First-principles data

Within PET-OMAD-S+D3(BJ) (machine-learned potential), CsSnBiBr6 (P-31c) (remark: doubtful: it relaxed to a cell whose proportions differ from the given one's by over 8%) is found to have a volume of 38.4 Å³ per atom.
V2Au (Fmmm) was studied in optB88-vdW, where its D(E) averaged from about 0.4 eV below to about 0.4 eV above EF equals 0.896 states/eV per atom.
The (110) surface of Ga4SiO8 (C2/m) (8.5 Å film) was studied in PBEsol, where its surface energy σ equals 1.28 J/m^2.
Nb3VAs4Te4 (C2) was studied in PBEsol, where its ΔEf equals -0.44 eV/atom.
Within r2SCAN, V substituting for Ti in Hf3TiAs4 (P3m1) (1 in 4) is found to have a lattice constant a of 3.767 Å, a c-axis lattice parameter of 12.49 Å, an average nearest-neighbor distance at the 6-coordinate dopant site of 2.608 Å and a relative variation of the volume per atom of 0.110 %.
A neutral N vacancy defect in LaHfNO2 (I212121) (30-atom supercell) was studied in PBEsol (remark: doubtful: the moment doesn't fit the electron count, so bands are partly filled on this k-mesh), where its total spin moment per cell equals 0.735 μ_B and its maximum site-projected spin moment equals 0.069 μ_B.
Within HSE06, Br substituting for Cl in Cs2TlRhCl6 (Fm-3m) (1 in 24) is found to have a computed largest energy gap near the Fermi level of 3.194 eV and a computed occupied-unoccupied gap of 3.194 eV.
Fe13Co2Pt (P4/mmm) was studied in PBEsol, where its total spin moment per cell equals 36.39 μ_B and its maximum site-projected spin moment equals 2.607 μ_B.